Computed values

Crystal  Method  Remark  Activation energy from the adsorbed reactant [eV]
dissociation of adsorbed CH2N into adsorbed HCN and H on Mo(321)  rev-vdW-DF2  this method missed its lab check  0.65
decomposition of adsorbed RuH(PF2)(PF3)2 to adsorbed RuH(PF3)2 and adsorbed PF2 on the Ru(0001) surface  r2SCAN+rVV10//rev-vdW-DF2  the same calculation in rev-vdW-DF2 missed its lab check; the saddle has no imaginary mode on a rigid slab; an earlier saddle may be higher  0.72